Computed values

Formula & System & Method & Remark & Result \\
\hline
gas-phase reaction ZrCl3(NEtMe) → ZrCl3 + NEtMe & - & PBE0-D3(BJ) & - & Zr-N distance to the leaving ligand in the reactant 1.969 Å; total Wiberg-Mayer bond order to the leaving ligand 1.14; relaxed force constant of the bond that breaks 363 N/m; Bader charge on the leaving ligand in the reactant -0.43 e; electronic dissociation energy to unrelaxed fragments 408 kJ/mol \\
P on Se's site in free-standing monolayer 1T-ZrSe2 & - & dielectric-dependent range-separated hybrid r2SCAN & a shallow level, mostly set by the cell's size; depends on the cell's size; one charge is never the lowest in HSE06 (negative U); such values missed their lab check & transition level above valence band (0/-1) 0.51 eV; transition level below conduction band (0/-1) 1.31 eV; transition level relative to the vacuum level (0/-1) -5.98 eV \\
bare (010) surface of NiSi (space group Pnma, b < a and b < c) & surface Si atom (bonded to 4 Ni and Si, and to Al of the adsorbate; 0.2 Å above the adsorbate-free surface's top heavy atom) beside intact adsorbed AlCl3, coverage = 0.89/nm2 & r2SCAN ΔSCF on r2SCAN+rVV10 geometries & its lab check passed, but had no case like this; the thin slab distorts; the surface is metastable, as it has a lower form & core-level Si 2p3/2 binding energy (from the Fermi level, calibrated to one measured line) 98.88 eV; core-level Si 2p3/2 binding-energy shift (relative to the substrate's own line) -0.69 eV; initial-state part of the Si 2p3/2 shift (relative to the substrate's own line) -0.67 eV; final-state (screening) part of the Si 2p3/2 shift (relative to the substrate's own line) -0.02 eV \\
α-cristobalite SiO2(101) with a single-silanol density of 4.9 nm⁻² & band of the bend of OH bonded to Si (2 modes per cell) at the reacting site before the step O-HfCl3* + H2O → O-HfCl2(OH)* + HCl (earlier: HfCl4 binds at O-H and loses Cl as HCl), A_cell = 1.6 nm² & r2SCAN+rVV10 & less sure, as it couples to atoms that were held & share of the named motion in the band 77 % \\